Simulation summary

At the r2SCAN meta-GGA level, Cl_O in amorphous In-Ga-Zn-O (In:Ga:Zn = 2:1:2) (remark: a learned potential made the glass; not checked against measurements) shows a standard deviation over sites of the reaction energy of filling the O vacancy (from ½Cl2, charge +2 when empty and +1 when filled, Fermi level at the conduction band minimum) of 0.49 eV.
According to HSE06 at r²SCAN's lattice, the boron-vacancy pair (B(Mg)–V(O)) in rock-salt magnesia (charge state +1, Cs symmetry) has a mean distance from B to 2 O neighbours (for the defect's B) of 1.415 Å.
At the rev-vdW-DF2 level, the band of the antisymmetric C-H stretch of CH3 bonded to Pt (2 modes per cell) at the reacting site after the step Pt(MeCp)Me3 → Pt(MeCp)Me2* + Me* on bare Mo(110) surface (lateral cell size 1.1 nm²) (remark: not checked against measurements; other bonds also changed, which the equation doesn't show; the product may have lower forms) shows an infrared intensity (per cell, field normal to the surface) of 1.6 km/mol.
At the GGA-PBEsol level, Ir50Ta50 as a non-crystalline solid (quenched from the melt) (remark: a learned potential made the glass) shows a density of states at the Fermi level of 0.70 states/(eV atom).
According to ωB97M-V/SMD//B3LYP-D4, the intermediate in the aqueous oxidation of the Si-H bond of Si(OH)3-H by peracetic acid with HF (3 further explicit waters, etchant at 1 mol/L, its parts already together, multistep oxidation; at this point: adduct) has a Si-H Wiberg bond order (bond to the leaving group) of 0.79, an intrinsic atomic orbital charge on the central Si of 1.64 e and an intrinsic atomic orbital charge on the leaving H of -0.24 e.
According to LAK on r²SCAN geometries, an O atom (neighbours Zn at 1.85 Å (which has 3 O), In at 2.06 Å (5 O), In at 2.15 Å (5 O); 3.59 Å from the defect) at an O vacancy holding one H (charge 0; as H on metal; the missing O was bonded to 2 In and 1 Zn; nearest metals In at 1.6 Å, Zn at 2.4 Å, In at 2.4 Å, Ga at 3.0 Å and In at 3.7 Å) in underdense amorphous InGaZnO4 of density 4.75 g/cm³ (remark: a learned potential made the glass; it may ionize in a larger cell; this form is never the stable one in HSE06) has a net s spin on the atom (in its PAW sphere) of 0.007 electrons and a net p spin on the atom (in its PAW sphere) of 0.062 electrons.
According to RPBE ΔSCF on r²SCAN+rVV10 geometries, a W atom (in C5O5W; bonded to 5 C, and to 4 Cu of the surface) of reacted W(CO)6 (split into C5O5W (on Cu) and CO (on Cu)) on bare Cu(100) (coverage 0.99 per nm²) (remark: its lab check passed, but had no case like this; its calibration, in a metal, may not carry over; other products may be lower; less sure for a transition metal in a compound) has a core-level W 4f7/2 binding energy (from the Fermi level, calibrated to one measured line) of 31.34 eV.
According to LC-ωPBE-D3(BJ)/SMD//B3LYP-D4 with no outer waters, the aqueous conversion of [Pb(C2H7NO)(OH)]⁺ (distorted trigonal pyramidal, singlet, ligand bound by 1 alcohol OH and 1 amine N, protonated at coordinated alcohol O) to [Pb(C2H6NO)(H2O)]⁺ (trigonal pyramidal, singlet, ligand bound by 1 alcohol O and 1 amine N) (balanced by liquid water; ligand, in any protonation state: ethanolamine) (remark: not checked against measurements) has a standard Gibbs energy change at 25 °C of -1.4 kJ/mol.